1. Ag2Al2Te3Se (space group C2): r²SCAN+rVV10 pressure derivative of the band gap 57.1 meV/GPa, computed bandgap volume deformation potential αV -2.98 eV, computed direct-gap volume deformation potential aV -2.98 eV, modulus of hydrostatic compression 52.2 GPa
2. Sn(SO4)2·2H2O (space group P21/c): r²SCAN+rVV10 pressure derivative of the band gap 83.4 meV/GPa, computed bandgap volume deformation potential αV -2.57 eV, computed direct-gap volume deformation potential aV -2.71 eV, modulus of hydrostatic compression 30.8 GPa
3. metascolecite (CaAl2Si3O10·2H2O): r2SCAN pressure derivative of the band gap 98.4 meV/GPa, computed bandgap volume deformation potential αV -5.29 eV, computed direct-gap volume deformation potential aV -5.30 eV, modulus of hydrostatic compression 53.7 GPa
4. NaBNH5 (space group Pbca): r²SCAN+rVV10 pressure derivative of the band gap 72.5 meV/GPa, computed bandgap volume deformation potential αV -1.16 eV, computed direct-gap volume deformation potential aV -1.87 eV, modulus of hydrostatic compression 15.9 GPa
5. VRhCa2O6 (space group P21/c): r2SCAN pressure derivative of the band gap 4.2 meV/GPa, computed bandgap volume deformation potential αV -0.83 eV, computed direct-gap volume deformation potential aV -1.02 eV, modulus of hydrostatic compression 196 GPa
6. Tl2Cs3Cl9 (space group R-3c): r²SCAN+rVV10 pressure derivative of the band gap -30.8 meV/GPa, computed bandgap volume deformation potential αV 0.56 eV, computed direct-gap volume deformation potential aV 0.22 eV, modulus of hydrostatic compression 18.2 GPa
7. half-Heusler BiNiSc (space group F-43m): r2SCAN pressure derivative of the band gap 2.2 meV/GPa, computed bandgap volume deformation potential αV -0.22 eV, computed direct-gap volume deformation potential aV -2.52 eV, modulus of hydrostatic compression 99.3 GPa
8. BiCa4PO (space group I4mm): r2SCAN pressure derivative of the band gap -21.8 meV/GPa, computed bandgap volume deformation potential αV 1.15 eV, computed direct-gap volume deformation potential aV 0.84 eV, modulus of hydrostatic compression 52.6 GPa